Simulation summary

With r2SCAN, we obtain for a Ga atom (bonded to 4 O; 2.57 Å from the defect) at interstitial H (charge -1; as a hydroxyl; nearest metals Ga at 2.6 Å, In at 2.7 Å, In at 2.7 Å, In at 2.9 Å and Zn at 3.0 Å) in low-density amorphous InGaZnO4 (5.24 g/cm³) (remark: such values missed their lab check; a learned potential made the glass; metals trap two of the electrons, and in HSE06 such forms are almost never as stable as charge +1; includes a lasting rearrangement of the glass) a ⁷¹Ga C_Q of -14.0 MHz and a η (EFG) of 0.27. Calculations on RuO4 adsorbed on a full inhibitor layer of pivalic acid (bound by tBuCOOH → C5H9O2* + ½ H2; 3.8 per nm²), less one molecule per cell, on bare Ru(0001) (1.57 nm² cell) with rev-vdW-DF2//r2SCAN+rVV10 (remark: not checked against measurements; the inhibitors move aside, over an unknown barrier) yield an adsorption energy for molecular (undissociated) adsorption, negative if favorable of -4.02 eV.